{"compound": "HfTeSCl2", "space_group": "Cm", "method": "MACE-MPA-0 (machine-learned potential)", "remark": "doubtful: it includes the strain energy of another functional's geometry", "alloy formation enthalpy from the C2/m parent compounds HfS₂Cl₂ and HfTe₂Cl₂ [meV/atom]": 35.64}